At the PET-OMat-S (machine-learned potential) level, orthorhombic MoCoNi2Si5 (space group Imm2) (+2% biaxial strain in (100), no Poisson relaxation) shows an E_strained − E_unstrained of 11.37 meV atom⁻¹ and an average in-plane stress (tensile positive) of 6.431 GPa.